| crystal | system | theory | remark | result |
|---|---|---|---|---|
| gas-phase dissociation Zn(NHtBu)2⁺ → Zn(NHtBu) + NHtBu⁺ (rearranged) | - | ωB97M-V//ωB97X-D3(BJ) | not checked against measurements | dissociation energy (T = 0 K) 0.73 eV |
| clean TiN(100) | reaction pyrrole → C4H4N* + H* (by C-H scission, with the H going to the surface's N), A = 1.16 nm² per cell | r2SCAN+rVV10 | its electronic state is in doubt | dTS(H–N) of the bond formed in the reaction 1.26 Å; dTS(C–H) of the bond cleaved in the reaction 1.48 Å; minimum possible magnitude of the transition state's imaginary frequency 1155 cm⁻¹ |